First-principles data

| Formula | Space group | System | Theory | Remark | Surface energy [J/m²] |
|---|---|---|---|---|---|
| MoRuGe4 | P21/m | (010) surface, 5.2 Å film | DFT (PBEsol) | - | 1.54 |
| RhPt2Zn3(110) | P4/mmm | slab thickness = 10.7 Å | DFT (PBEsol) | - | 1.72 |
| Mg5Zr4(101) | I4/mmm | slab thickness = 7.6 Å | DFT (r2SCAN) | - | 1.44 |
| CaZn2GaAl(100) | I-4m2 | slab thickness = 4.1 Å | DFT-LDA | doubtful: it includes the strain energy of another functional's geometry | 1.31 |
| In3AlAs2Sb2 | P3m1 | (11-20) surface, 8.8 Å film | hybrid DFT (HSE06) | doubtful: it includes the strain energy of another functional's geometry | 0.33 |
| Sr2CaMg3(110) | P4/mmm | slab thickness = 8.6 Å | r²SCAN+rVV10 | - | 0.63 |
| rubidium hexafluorohafnate(IV) | P-3m1 | (11-20) slab, slab thickness = 9.1 Å | PET-MAD-S 1.6 (machine-learned potential) | - | 0.38 |
| Ni2CuAl(110) | Pmmm | slab thickness = 6.2 Å | PET-OMat-S (machine-learned potential) | - | 1.72 |
| LaNiSi2 | R-3m | (11-20) surface, 7.8 Å film | hybrid DFT (HSE06) | doubtful: it includes the strain energy of another functional's geometry | 1.23 |
| LuFe2Si2(100) | I4/mmm | slab thickness = 3.9 Å | DFT (PBEsol) | - | 2.39 |
| CsHgBiF6(11-20) | P312 | slab thickness = 9.4 Å | DFT (r2SCAN) | - | 0.19 |
| BaZnSe2(101) | P42/m | slab thickness = 12.8 Å | DFT (PBEsol) | - | 0.34 |
| rubidium ozonide(010) | P21/c | slab thickness = 14.1 Å | DFT (r2SCAN) | doubtful: it includes the strain energy of another functional's geometry | 0.15 |
| HfSn2SiO8(010) | Immm | slab thickness = 9.8 Å | MACE-MPA-0+D3(BJ) (machine-learned potential) | - | 1.22 |
| WPd12 | Im-3 | (001) surface, 7.3 Å film | DFT (PBEsol) | - | 1.99 |
| Ag2In(010) | Pnma | slab thickness = 6.3 Å | DFT (PBEsol) | - | 0.92 |
| Zr2WGe2 | P4/mbm | (100) surface, 10.2 Å film | DFT (PBEsol) | - | 2.45 |
| YGe(001) | I41/amd | slab thickness = 16.0 Å | DFT (PBEsol) | - | 1.03 |
| RbTlS(11-20) | P3m1 | slab thickness = 8.6 Å | DFT (PBEsol) | - | 0.23 |
| Ti3Cu(110) | P4/mmm | slab thickness = 6.1 Å | DFT-LDA | doubtful: it includes the strain energy of another functional's geometry | 2.15 |
| YRh2Zn2(100) | P4/mbm | slab thickness = 10.8 Å | r²SCAN+D3(BJ)-ATM | - | 2.10 |
| zinc germanium dinitride(11-20) | R3m | slab thickness = 6.4 Å | DFT (PBEsol) | - | 1.35 |
| iridium(0001) | P63/mmc | slab thickness = 6.6 Å | DFT (r2SCAN) | - | 2.58 |
| Ti6Bi2N(0001) | P-3m1 | slab thickness = 19.2 Å | vdW-DF2 | doubtful: it includes the strain energy of another functional's geometry | 1.15 |